[r2SCAN] RbCr(SeO4)2 in P-3, no. 147: formation energy = -1.31 eV/atom
[r2SCAN] Te2Br in Pmmn, no. 59: formation energy = -0.16 eV/atom [measured: Te2Br (phase not stated): formation enthalpy -48.2 kJ/mol (298 K, e.m.f. of galvanic cells)]
[HSE06] LiB3O5 in P1, no. 1: formation energy = -2.44 eV/atom [measured: Li2B6O10 (Pna21): formation enthalpy -1113.7 kcal/mol (polycrystal, 298 K, solution calorimetry)]
[r2SCAN] YPtIn in Pnma, no. 62: formation energy = -1.10 eV/atom
[PBE] Li4Ta5Os4Al3 in I-42m, no. 121: formation energy = -0.34 eV/atom
[PBE] LaTa4B4 in Immm, no. 71: formation energy = -0.52 eV/atom
[r²SCAN+U+rVV10] Tl2CuMnCl6 in Cmmm, no. 65: formation energy = -1.19 eV/atom
[r2SCAN] HfNbB4 in P6/mmm: formation energy = -0.91 eV/atom
[PBE] BaPdSe in P63/mmc, no. 194: formation energy = -1.26 eV/atom
[r2SCAN] K3AgO2 in P42/mcm, no. 132: formation energy = -1.03 eV/atom
[PBE] Np2P in P-3m1, no. 164: formation energy = -0.81 eV/atom
[r2SCAN] CsInH4 in I-42m, no. 121: formation energy = -0.13 eV/atom
[PBE] RhSb2 in Pnnm, no. 58: formation energy = -0.43 eV/atom
[r²SCAN+rVV10] TlBiCdTe3 in P-3m1: formation energy = -0.37 eV/atom
[r²SCAN+rVV10] PbMgGe2O6 in R-3, no. 148: formation energy = -2.04 eV/atom
[r²SCAN+U] Li2Ni3F12 in R-3: formation energy = -2.09 eV/atom